DFT results

Calculations on Nb$_{2}$MoZn (P4/mmm, No. 123) (-1.5% strain applied along the [110] axis) with PBEsol (remark: doubtful) yield a mean Fermi velocity ⟨v$_{F}$⟩ of 4.170 10⁵ m/s.
With LDA, we obtain for CdAg (I4$_{1}$/amd, No. 141) (remark: doubtful) a mean Fermi velocity ⟨v$_{F}$⟩ of 13.09 10⁵ m/s.
Calculations on MnAu$_{2}$ (I4/mmm, No. 139) with r2SCAN (remark: doubtful) yield a mean Fermi velocity ⟨v$_{F}$⟩ of 8.643 10⁵ m/s.
Calculations on Ag$_{2}$AuIn (R3m, No. 160) (at the lattice parameters of Ag$_{2}$ZnIn) with HSEsol (remark: doubtful) yield a mean Fermi velocity ⟨v$_{F}$⟩ of 12.36 10⁵ m/s.
Calculations on CdAu₂Ce (Fm-3m) with r2SCAN (remark: doubtful) yield a mean Fermi velocity ⟨v$_{F}$⟩ of 4.454 10⁵ m/s.
Calculations on W$_{2}$RuNi (Pmm2, No. 25) with AM05 yield a mean Fermi velocity ⟨v$_{F}$⟩ of 3.567 10⁵ m/s.
Calculations on SnAuAgIn (I-4m2, No. 119) with HISS (remark: doubtful) yield a mean Fermi velocity ⟨v$_{F}$⟩ of 12.13 10⁵ m/s.
With LDA, we obtain for Ir$_{3}$Au (Cmmm, No. 65) (at the lattice parameters of Pt$_{3}$Au) (remark: doubtful) a mean Fermi velocity ⟨v$_{F}$⟩ of 3.271 10⁵ m/s.
With WC, we obtain for Ba2CoGa (R3m) (remark: doubtful) a mean Fermi velocity ⟨v$_{F}$⟩ of 2.015 10⁵ m/s.
Calculations on AgAu (P4/nmm) with HSE03+SOC (remark: doubtful) yield a mean Fermi velocity ⟨v$_{F}$⟩ of 11.91 10⁵ m/s.
With HSEsol, we obtain for Ca2AgZn (P4/mmm) (remark: doubtful) a mean Fermi velocity ⟨v$_{F}$⟩ of 6.535 10⁵ m/s.
Calculations on YGaAl$_{2}$ (P4/mmm, No. 123) with r2SCAN (remark: doubtful) yield a mean Fermi velocity ⟨v$_{F}$⟩ of 7.135 10⁵ m/s.
Calculations on Y$_{2}$RuTe (R-3m, No. 166) with r2SCAN (remark: doubtful) yield a mean Fermi velocity ⟨v$_{F}$⟩ of 2.337 10⁵ m/s.
Calculations on Ti$_{3}$Te (Pm-3m, No. 221) with r2SCAN (remark: doubtful) yield a mean Fermi velocity ⟨v$_{F}$⟩ of 2.518 10⁵ m/s.
Calculations on VAu (P4/nmm, No. 129) (at the lattice parameters of TiAu) with TM (remark: doubtful) yield a mean Fermi velocity ⟨v$_{F}$⟩ of 2.925 10⁵ m/s.
Calculations on CaTiPd$_{2}$ (P4/mmm, No. 123) with HSE06 (remark: doubtful) yield a mean Fermi velocity ⟨v$_{F}$⟩ of 4.045 10⁵ m/s.